Computed values

At the r2SCAN+rVV10 level, tetrakis(dimethylamido)hafnium adsorbed on a full inhibitor layer of C6H6 (bound by C6H6 → C6H6*; 2.5 per nm²), less one molecule per cell, on bare Ru(0001) (1.57 nm² cell) (remark: the inhibitors move aside, over an unknown barrier) shows a shortest Hf–Ru distance between the molecule and the surface (Hf in the molecule, Ru in the surface) of 3.38 Å, a shortest N–Ru distance between the molecule and the surface (N in the molecule, Ru in the surface) of 2.21 Å, a precursor Hf height relative to the top of the undisturbed layer (highest heavy atom) of 1.2 Å and a net Bader charge of the adsorbed molecule of 0.00 e.